Relaxed structures from a DFT study of these cases:
- the reaction Al* + F* + Htfac(g) → Al(tfac)* + HF(g) (tfac = trifluoroacetylacetonate) at a top Al atom (originally bonded to 6 F) on α-AlF3(01-12) at its sixfold site
- the reaction Al(tfac)* + 2 F* → Al vacancy + AlF2(tfac)(g) (tfac = trifluoroacetylacetonate) at a top Al atom (originally bonded to 6 F) on α-AlF3(01-12) at its sixfold site
- the reaction Al* + 3 F* → Al vacancy + AlF3(g) at a top Al atom (originally bonded to 6 F) on α-AlF3(01-12) at its sixfold site
- the reaction Al* + 3 F* + Htfac(g) → Al vacancy + AlF2(tfac)(g) + HF(g) (tfac = trifluoroacetylacetonate) at a top Al atom (originally bonded to 6 F) on α-AlF3(01-12) at its sixfold site
- the vacancy left by removing a top Al atom (originally bonded to 6 F) and 3 F on α-AlF3(01-12) at its sixfold site
- the etch reaction AlF3(s) + Htfac(g) → AlF2(tfac)(g) + HF(g) (tfac = trifluoroacetylacetonate) of bulk AlF3 (R-3c)
- a top Al atom (originally bonded to 6 F) carrying 1 tfac (the surface has 1 F fewer; tfac = trifluoroacetylacetonate) on α-AlF3(01-12) at its sixfold site

They can include metastable forms and reference structures, such as a clean host or a free molecule. Learned potentials proposed many of the starting structures, and made any amorphous part.

A slab (Al48C5F146H4O2), relaxed in r2SCAN+rVV10 with the first 56 atoms held:
205
Lattice="13.872 0 0 0.5614 13.8607 0 0 0 30" pbc="T T F"
F 6.68 0.451 6
F 13.616 0.451 6.001
F 3.353 3.916 6
F 10.285 3.914 6.001
F 6.958 7.379 6.001
F 13.898 7.383 6
F 3.633 10.847 6
F 10.57 10.849 6
F 1.965 0.369 7.363
F 8.901 0.369 7.363
F 3.991 1.794 7.396
F 10.927 1.794 7.397
F 5.574 3.834 7.363
F 12.509 3.834 7.362
F 0.663 5.26 7.395
F 7.6 5.259 7.396
F 2.246 7.3 7.363
F 9.181 7.299 7.362
F 4.272 8.725 7.396
F 11.207 8.725 7.395
F 5.854 10.765 7.363
F 12.791 10.765 7.363
F 0.944 12.19 7.396
F 7.88 12.19 7.396
Al 0.153 0.141 7.579
Al 7.089 0.141 7.579
Al 3.762 3.606 7.579
Al 10.697 3.606 7.58
Al 0.434 7.072 7.579
Al 7.37 7.071 7.579
Al 4.042 10.536 7.579
Al 10.978 10.537 7.579
Al 3.605 0.18 7.966
Al 10.541 0.18 7.967
Al 0.277 3.646 7.966
Al 7.214 3.645 7.967
Al 3.886 7.111 7.966
Al 10.822 7.111 7.965
Al 0.559 10.576 7.966
Al 7.494 10.576 7.966
F 6.93 1.913 8.076
F 13.866 1.913 8.076
F 2.002 3.298 8.083
F 8.938 3.297 8.086
F 3.603 5.378 8.076
F 10.539 5.378 8.075
F 5.611 6.763 8.085
F 12.546 6.763 8.082
F 7.211 8.843 8.075
F 14.147 8.843 8.077
F 2.283 10.227 8.084
F 9.219 10.228 8.083
F 3.883 12.308 8.076
F 10.819 12.308 8.077
F 5.891 13.693 8.084
F 12.827 13.693 8.084
F 4.141 3.342 9.422
F 11.07 3.348 9.442
F 0.813 6.806 9.423
F 7.747 6.803 9.419
F 4.417 10.271 9.423
F 11.359 10.258 9.417
F 1.102 13.732 9.417
F 8.01 13.754 9.457
F 3.308 0.609 9.617
F 10.227 0.616 9.606
F 6.909 4.053 9.62
F 13.838 4.073 9.614
F 3.568 7.538 9.614
F 10.507 7.527 9.615
F 7.179 10.989 9.615
F 14.116 11.001 9.615
F 12.404 0.601 10.849
F 11.507 12.4 10.843
F 5.463 0.6 10.945
F 0.677 2.02 10.877
F 7.606 2.009 10.945
F 2.13 4.073 10.872
F 9.072 4.059 10.907
F 4.272 5.488 10.881
F 11.211 5.476 10.91
F 5.731 7.535 10.876
F 12.672 7.527 10.871
F 7.881 8.937 10.874
F 0.945 8.95 10.885
F 2.407 10.997 10.882
F 9.346 10.981 10.874
F 4.555 12.414 10.884
Al 0.276 0.281 11.128
Al 3.881 3.746 11.137
Al 0.549 7.209 11.137
Al 7.485 7.204 11.134
Al 4.162 10.676 11.139
Al 11.096 10.67 11.129
Al 7.219 0.264 11.219
Al 10.821 3.733 11.18
Al 10.69 0.269 11.317
Al 0.42 3.749 11.348
Al 4.019 7.216 11.349
Al 10.957 7.208 11.349
Al 0.693 10.681 11.349
Al 3.745 0.286 11.354
Al 7.352 3.744 11.356
Al 7.631 10.663 11.353
F 10.443 2.022 11.622
F 3.484 2.052 11.613
F 5.592 3.43 11.615
F 12.548 3.411 11.614
F 7.091 5.513 11.596
F 14.039 5.512 11.617
F 2.265 6.892 11.614
F 9.203 6.887 11.612
F 3.766 8.978 11.615
F 10.712 8.974 11.611
F 5.873 10.342 11.612
F 12.813 10.354 11.614
F 7.383 12.41 11.621
F 14.316 12.445 11.613
F 2.547 13.819 11.602
F 9.518 13.78 11.597
F 13.846 0.751 12.872
F 3.568 4.219 12.873
F 10.547 4.171 12.928
F 7.168 7.654 12.875
F 14.11 7.679 12.876
F 3.85 11.142 12.877
F 10.789 11.151 12.867
F 6.975 0.652 12.962
F 11.714 13.809 13.014
F 4.07 0.01 13.077
F 0.827 3.479 13.067
F 7.73 3.547 13.072
F 4.401 6.948 13.072
F 11.361 6.957 13.063
F 8.019 10.343 13.065
F 1.074 10.412 13.074
F 9.133 0.667 14.265
F 11.243 2.116 14.334
F 8.194 12.465 14.34
F 4.257 2.161 14.418
F 12.691 4.133 14.386
F 0.945 5.626 14.429
F 2.387 7.59 14.425
F 9.328 7.59 14.38
F 4.535 9.082 14.42
F 11.491 9.086 14.398
F 6.002 11.027 14.423
F 12.934 11.05 14.435
F 1.209 12.551 14.405
Al 0.371 0.427 14.52
F 2.111 0.646 14.498
Al 3.974 3.896 14.519
F 5.71 4.151 14.456
F 7.876 5.623 14.504
Al 0.645 7.361 14.524
Al 7.586 7.356 14.524
Al 4.261 10.822 14.524
Al 11.192 10.82 14.513
Al 10.955 3.864 14.62
Al 7.392 0.342 14.711
Al 10.823 0.395 14.778
Al 3.903 0.399 14.907
Al 0.554 3.877 14.901
Al 7.481 3.852 14.901
Al 4.151 7.339 14.911
Al 11.085 7.34 14.887
Al 0.832 10.804 14.91
Al 7.777 10.794 14.902
F 5.65 0.049 15.023
F 7.134 2.097 15.014
F 12.607 0.093 15.098
F 0.22 2.072 15.126
F 9.28 3.52 15.072
F 2.35 3.561 15.101
F 3.823 5.543 15.13
F 10.764 5.56 15.091
F 5.95 7.035 15.095
F 12.893 7.034 15.104
F 0.514 9.008 15.137
F 7.464 8.99 15.143
F 2.627 10.493 15.096
F 9.588 10.479 15.117
F 11.069 12.485 15.118
F 4.116 12.456 15.15
O 7.869 0.114 16.454
F 3.68 0.821 16.514
O 10.55 0.862 16.484
F 7.236 4.173 16.528
F 0.282 4.267 16.5
F 3.868 7.746 16.501
F 10.784 7.763 16.472
F 0.55 11.236 16.495
F 7.477 11.175 16.498
F 11.407 3.518 16.555
C 10.056 1.683 17.324
C 7.773 0.794 17.514
H 5.676 0.987 17.709
C 11.056 2.762 17.74
C 8.822 1.671 17.915
F 12.2 2.266 18.149
C 6.534 0.673 18.315
H 6.931 13.471 18.519
F 10.611 3.655 18.587
H 8.618 2.384 18.698
H 6.566 1.242 19.239

A slab (Al48C5F146H4O2), relaxed in r2SCAN+rVV10 with the first 56 atoms held:
205
Lattice="13.872 0 0 0.5614 13.8607 0 0 0 30" pbc="T T F"
F 6.68 0.451 6
F 13.616 0.451 6.001
F 3.353 3.916 6
F 10.285 3.914 6.001
F 6.958 7.379 6.001
F 13.898 7.383 6
F 3.633 10.847 6
F 10.57 10.849 6
F 1.965 0.369 7.363
F 8.901 0.369 7.363
F 3.991 1.794 7.396
F 10.927 1.794 7.397
F 5.574 3.834 7.363
F 12.509 3.834 7.362
F 0.663 5.26 7.395
F 7.6 5.259 7.396
F 2.246 7.3 7.363
F 9.181 7.299 7.362
F 4.272 8.725 7.396
F 11.207 8.725 7.395
F 5.854 10.765 7.363
F 12.791 10.765 7.363
F 0.944 12.19 7.396
F 7.88 12.19 7.396
Al 0.153 0.141 7.579
Al 7.089 0.141 7.579
Al 3.762 3.606 7.579
Al 10.697 3.606 7.58
Al 0.434 7.072 7.579
Al 7.37 7.071 7.579
Al 4.042 10.536 7.579
Al 10.978 10.537 7.579
Al 3.605 0.18 7.966
Al 10.541 0.18 7.967
Al 0.277 3.646 7.966
Al 7.214 3.645 7.967
Al 3.886 7.111 7.966
Al 10.822 7.111 7.965
Al 0.559 10.576 7.966
Al 7.494 10.576 7.966
F 6.93 1.913 8.076
F 13.866 1.913 8.076
F 2.002 3.298 8.083
F 8.938 3.297 8.086
F 3.603 5.378 8.076
F 10.539 5.378 8.075
F 5.611 6.763 8.085
F 12.546 6.763 8.082
F 7.211 8.843 8.075
F 14.147 8.843 8.077
F 2.283 10.227 8.084
F 9.219 10.228 8.083
F 3.883 12.308 8.076
F 10.819 12.308 8.077
F 5.891 13.693 8.084
F 12.827 13.693 8.084
F 4.137 3.343 9.425
F 11.081 3.338 9.422
F 0.811 6.806 9.424
F 7.748 6.8 9.418
F 4.417 10.27 9.423
F 11.361 10.261 9.419
F 1.099 13.735 9.42
F 8.01 13.754 9.458
F 3.311 0.605 9.619
F 10.234 0.615 9.61
F 6.9 4.052 9.619
F 13.836 4.072 9.615
F 3.57 7.534 9.615
F 10.508 7.535 9.614
F 7.179 10.992 9.614
F 14.117 11.001 9.616
F 5.464 0.598 10.946
F 12.404 0.605 10.861
F 0.67 2.021 10.883
F 7.606 2.009 10.94
F 2.127 4.07 10.879
F 9.067 4.057 10.868
F 4.271 5.484 10.886
F 11.211 5.48 10.882
F 5.733 7.529 10.877
F 12.672 7.529 10.877
F 0.946 8.949 10.885
F 7.883 8.935 10.866
F 2.408 10.995 10.882
F 9.349 10.981 10.871
F 4.558 12.412 10.887
F 11.511 12.405 10.858
Al 0.277 0.28 11.135
Al 3.88 3.743 11.143
Al 10.815 3.737 11.136
Al 0.551 7.21 11.139
Al 7.486 7.203 11.133
Al 4.163 10.674 11.139
Al 11.099 10.672 11.131
Al 7.219 0.265 11.222
Al 10.691 0.274 11.331
Al 10.958 7.21 11.348
Al 7.633 10.662 11.346
Al 3.747 0.283 11.36
Al 0.415 3.749 11.35
Al 7.352 3.741 11.355
Al 4.021 7.213 11.351
Al 0.695 10.68 11.351
F 3.484 2.049 11.615
F 10.442 2.037 11.619
F 5.594 3.429 11.62
F 12.534 3.425 11.613
F 7.098 5.51 11.598
F 14.035 5.512 11.617
F 2.266 6.89 11.614
F 9.206 6.885 11.61
F 3.768 8.975 11.614
F 10.714 8.974 11.616
F 5.876 10.339 11.609
F 12.814 10.352 11.614
F 7.386 12.409 11.62
F 14.317 12.443 11.615
F 2.549 13.817 11.601
F 9.519 13.785 11.6
F 13.857 0.747 12.879
F 3.561 4.21 12.879
F 10.505 4.205 12.873
F 7.177 7.66 12.873
F 14.114 7.676 12.879
F 3.851 11.137 12.877
F 10.791 11.153 12.868
F 6.971 0.663 12.963
F 11.713 13.848 13.034
F 4.072 0.01 13.084
F 0.8 3.482 13.074
F 7.759 3.535 13.067
F 4.403 6.942 13.074
F 11.353 6.935 13.067
F 8.026 10.335 13.054
F 1.075 10.409 13.074
F 9.138 0.68 14.247
F 8.187 12.466 14.309
F 4.251 2.155 14.44
F 11.225 2.152 14.432
F 5.713 4.139 14.418
F 12.657 4.118 14.414
F 0.929 5.617 14.426
F 2.39 7.572 14.431
F 9.335 7.573 14.397
F 4.536 9.074 14.416
F 11.49 9.08 14.388
F 6.006 11.017 14.417
F 12.936 11.044 14.434
F 1.208 12.544 14.411
Al 0.371 0.421 14.532
F 2.113 0.635 14.512
Al 3.977 3.889 14.526
Al 10.915 3.896 14.52
F 7.88 5.619 14.46
Al 0.648 7.355 14.527
Al 7.59 7.351 14.523
Al 4.262 10.812 14.523
Al 11.196 10.816 14.512
Al 7.396 0.354 14.713
Al 10.805 0.402 14.825
Al 3.908 0.39 14.925
Al 0.546 3.87 14.913
Al 7.48 3.856 14.903
Al 4.158 7.331 14.915
Al 11.093 7.341 14.899
Al 0.834 10.8 14.914
Al 7.782 10.796 14.877
F 5.659 0.049 15.034
F 7.154 2.105 15.029
F 12.604 0.095 15.091
F 0.223 2.07 15.129
F 2.344 3.568 15.105
F 9.303 3.556 15.113
F 3.837 5.535 15.138
F 10.788 5.54 15.132
F 5.958 7.029 15.095
F 12.893 7.033 15.102
F 0.518 9.001 15.136
F 7.471 8.991 15.134
F 2.629 10.485 15.094
F 9.589 10.476 15.108
F 11.065 12.477 15.126
F 4.126 12.443 15.152
O 7.977 0.09 16.39
F 3.683 0.789 16.533
O 10.562 0.864 16.519
F 7.205 4.236 16.505
F 0.244 4.274 16.499
F 3.877 7.751 16.501
F 10.797 7.773 16.479
F 0.546 11.224 16.498
F 7.496 11.186 16.479
C 7.951 0.094 17.649
C 10.334 0.671 17.762
H 5.869 0.438 17.885
F 12.585 0.182 18.227
H 6.972 12.661 18.189
C 7.228 13.714 18.349
C 9.156 0.312 18.367
F 11.95 2.246 18.418
C 11.571 0.974 18.613
H 6.727 0.061 19.414
H 9.136 0.255 19.444
F 11.371 0.791 19.919

A slab (Al48C5F146H4O2), relaxed in r2SCAN+rVV10 with the first 56 atoms held:
205
Lattice="13.872 0 0 0.5614 13.8607 0 0 0 30" pbc="T T F"
F 6.68 0.451 6
F 13.616 0.451 6.001
F 3.353 3.916 6
F 10.285 3.914 6.001
F 6.958 7.379 6.001
F 13.898 7.383 6
F 3.633 10.847 6
F 10.57 10.849 6
F 1.965 0.369 7.363
F 8.901 0.369 7.363
F 3.991 1.794 7.396
F 10.927 1.794 7.397
F 5.574 3.834 7.363
F 12.509 3.834 7.362
F 0.663 5.26 7.395
F 7.6 5.259 7.396
F 2.246 7.3 7.363
F 9.181 7.299 7.362
F 4.272 8.725 7.396
F 11.207 8.725 7.395
F 5.854 10.765 7.363
F 12.791 10.765 7.363
F 0.944 12.19 7.396
F 7.88 12.19 7.396
Al 0.153 0.141 7.579
Al 7.089 0.141 7.579
Al 3.762 3.606 7.579
Al 10.697 3.606 7.58
Al 0.434 7.072 7.579
Al 7.37 7.071 7.579
Al 4.042 10.536 7.579
Al 10.978 10.537 7.579
Al 3.605 0.18 7.966
Al 10.541 0.18 7.967
Al 0.277 3.646 7.966
Al 7.214 3.645 7.967
Al 3.886 7.111 7.966
Al 10.822 7.111 7.965
Al 0.559 10.576 7.966
Al 7.494 10.576 7.966
F 6.93 1.913 8.076
F 13.866 1.913 8.076
F 2.002 3.298 8.083
F 8.938 3.297 8.086
F 3.603 5.378 8.076
F 10.539 5.378 8.075
F 5.611 6.763 8.085
F 12.546 6.763 8.082
F 7.211 8.843 8.075
F 14.147 8.843 8.077
F 2.283 10.227 8.084
F 9.219 10.228 8.083
F 3.883 12.308 8.076
F 10.819 12.308 8.077
F 5.891 13.693 8.084
F 12.827 13.693 8.084
F 4.143 3.339 9.419
F 0.815 6.804 9.421
F 7.747 6.81 9.425
F 4.421 10.271 9.423
F 11.355 10.264 9.419
F 1.097 13.728 9.42
F 8.027 13.733 9.422
F 11.057 3.359 9.461
F 3.291 0.605 9.615
F 10.22 0.599 9.611
F 6.92 4.075 9.617
F 13.846 4.071 9.614
F 3.574 7.538 9.615
F 10.51 7.518 9.618
F 7.18 11 9.615
F 14.115 11 9.615
F 5.457 0.6 10.881
F 12.395 0.584 10.869
F 0.684 2.007 10.87
F 7.605 2.016 10.879
F 2.138 4.067 10.867
F 9.073 4.064 10.949
F 4.278 5.487 10.881
F 11.215 5.476 10.941
F 5.736 7.537 10.881
F 12.675 7.525 10.871
F 0.947 8.946 10.881
F 7.881 8.951 10.885
F 2.408 10.994 10.876
F 9.343 10.997 10.881
F 4.555 12.414 10.881
F 11.489 12.4 10.863
Al 0.274 0.275 11.133
Al 7.211 0.28 11.136
Al 3.883 3.744 11.134
Al 0.551 7.202 11.137
Al 7.489 7.21 11.143
Al 4.16 10.674 11.138
Al 11.095 10.667 11.134
Al 10.829 3.732 11.227
Al 3.743 0.283 11.349
Al 10.679 0.267 11.333
Al 0.426 3.739 11.347
Al 0.695 10.674 11.348
Al 7.353 3.749 11.355
Al 4.024 7.214 11.35
Al 10.96 7.207 11.357
Al 7.63 10.679 11.351
F 3.493 2.045 11.614
F 10.432 2.011 11.62
F 5.595 3.421 11.595
F 12.564 3.39 11.606
F 7.093 5.516 11.615
F 14.047 5.503 11.617
F 2.271 6.89 11.612
F 9.202 6.896 11.621
F 3.772 8.978 11.616
F 10.705 8.976 11.6
F 5.876 10.356 11.615
F 12.814 10.351 11.612
F 7.378 12.442 11.614
F 14.321 12.437 11.615
F 2.551 13.814 11.616
F 9.485 13.805 11.609
F 6.912 0.747 12.876
F 13.827 0.743 12.872
F 3.589 4.211 12.874
F 7.178 7.684 12.881
F 14.116 7.676 12.871
F 3.848 11.141 12.876
F 10.789 11.121 12.88
F 10.591 4.132 12.967
F 11.627 13.781 13.045
F 4.135 0.007 13.068
F 0.865 3.456 13.053
F 7.677 3.47 13.073
F 4.414 6.948 13.072
F 11.36 7.006 13.073
F 1.085 10.406 13.07
F 8.017 10.408 13.074
F 11.211 2.053 14.267
F 12.729 4.105 14.336
F 2.12 0.639 14.407
F 4.269 2.143 14.404
F 0.969 5.617 14.404
F 7.859 5.625 14.423
F 2.399 7.587 14.415
F 9.325 7.608 14.45
F 4.543 9.084 14.423
F 5.999 11.042 14.419
F 12.941 11.04 14.41
F 1.218 12.545 14.411
F 8.151 12.544 14.398
Al 0.38 0.422 14.513
Al 7.301 0.417 14.524
F 9.059 0.617 14.47
Al 3.982 3.884 14.525
F 5.721 4.105 14.478
Al 0.657 7.349 14.516
Al 7.587 7.359 14.529
F 11.483 9.082 14.491
Al 4.257 10.819 14.523
Al 11.198 10.813 14.531
Al 10.993 3.812 14.728
Al 10.839 0.396 14.833
Al 3.882 0.403 14.904
Al 0.558 3.869 14.88
Al 7.504 3.863 14.91
Al 4.158 7.334 14.912
Al 11.095 7.309 14.916
Al 0.831 10.795 14.906
Al 7.763 10.804 14.911
F 9.248 3.51 15.005
F 10.756 5.562 15.035
F 5.676 0.081 15.094
F 12.625 0.085 15.112
F 7.166 2.048 15.145
F 0.251 2.059 15.137
F 2.361 3.55 15.097
F 3.841 5.536 15.123
F 5.957 7.038 15.107
F 12.913 7.014 15.103
F 0.522 8.997 15.126
F 7.447 9.011 15.139
F 2.63 10.494 15.1
F 9.565 10.509 15.107
F 4.126 12.464 15.13
F 11.081 12.467 15.136
O 11.358 3.415 16.435
F 3.589 0.82 16.488
O 10.541 0.839 16.521
F 0.315 4.285 16.483
F 7.257 4.263 16.511
F 3.86 7.744 16.498
F 10.838 7.661 16.53
F 0.538 11.218 16.489
F 7.477 11.247 16.49
C 10.907 0.968 17.74
C 11.458 3.361 17.687
H 11.169 5.432 18.033
F 12.172 12.607 17.979
H 12.812 4.85 18.225
C 11.315 2.118 18.364
C 11.763 4.607 18.431
F 10.103 13.046 18.451
C 11.354 13.521 18.528
H 11.504 2.083 19.425
H 11.615 4.502 19.502
F 11.677 13.652 19.815
